Task: estimate the r2SCAN meta-GGA result for the C–C complex (C_O–C_Si) in alpha-quartz silica (P3221) (charge 0, C1 symmetry, local vibrational mode: the highest of 3, shared by the defect's C and C) (remark: its lab check passed, but had no case like this).
Answer: harmonic wavenumber ν̃ 1622 1/cm and wavenumber ν̃ in the harmonic approximation with both defect C atoms labelled with C-13 instead of C-12 1564 1/cm

Task: estimate the rev-vdW-DF2 result for the band of the Ge-N stretch of NH2 bonded to Ge (mixed with the wag of NH2 bonded to Ge; the higher in wavenumber of 2 such; one mode per cell) at the reacting site after the step NH3(g) → NH2* + H* (at the two atoms of one dimer (bare Ge and bare Ge)) on otherwise H-passivated Si(001)-(2×1) surface (lateral cell size 2.4 nm²) (remark: the product may have lower forms).
Answer: band position (harmonic approximation) 646 1/cm